DFT results

binary-encounter-Bethe (BEB) theory on Hartree-Fock orbitals with an ωB97M-V threshold predicts that gaseous SnF4(PMe3) (name: tetrafluoro(trimethylphosphine)tin) (remark: not checked against measurements) has a total electron-impact ionization cross section at 12 eV of 0.159 Å², a total electron-impact ionization cross section at 15 eV of 0.547 Å², a total electron-impact ionization cross section at 20 eV of 3.10 Å², a total electron-impact ionization cross section at 30 eV of 8.69 Å², a total electron-impact ionization cross section at 50 eV of 14.3 Å² and a total electron-impact ionization cross section at 70 eV of 16.2 Å².
PBEsol ΔSCF on r²SCAN+rVV10 geometries predicts that an O atom (in CO; bonded to C) of the adsorbed product of the step Ru(dmbd)(CO)3 → Ru(dmbd)(CO)2* + CO* (dmbd = 2,3-dimethylbutadiene) on clean (111) surface of rhodium (adsorption density 1.01 nm⁻²) (remark: not checked against measurements; the product may have lower forms) has a vacuum-referenced O 1s BE shift (WF of the adsorbate-free surface added) from O bound to C in Ru(DMBD)(CO)3 vapor of -3.39 eV.